{"compound": "an extra Cl atom in amorphous Ti42C17N41", "system": "in one cell, at the highest saddle of the easiest endless path, with nearby atoms C 1.89, Ti 2.39, Ti 2.48, Ti 2.63, Ti 2.98, Ti 3.04 Å away", "method": "DFT (r2SCAN)", "remark": "a learned potential made the glass; no mode is imaginary here, as the unstable one also moves the host", "vibrational frequency ν_min of Cl (lowest of 3 modes, fixed host) [cm⁻¹]": 210, "partial-Hessian vibrational frequency (only the Cl atom displaced, middle of three modes) [cm⁻¹]": 264, "highest of the three normal-mode frequencies of chlorine in a rigid host [cm⁻¹]": 314}
{"compound": "the transition state for diffusion of Cl into the Si-terminated tetragonal MoSi2(112) surface", "system": "1.2 Cl atoms/nm², between its most stable site on the surface and that up to 2.15 Å deep", "method": "rev-vdW-DF2", "remark": "rough, as the saddle is mainly a motion of other atoms; the saddle leads to a state with a displaced host atom", "Cl local-mode frequency, lower of two normal to the migration path, host frozen [cm⁻¹]": 248, "larger of the two chlorine normal-mode frequencies transverse to the reaction path with the host immobilized [cm⁻¹]": 320}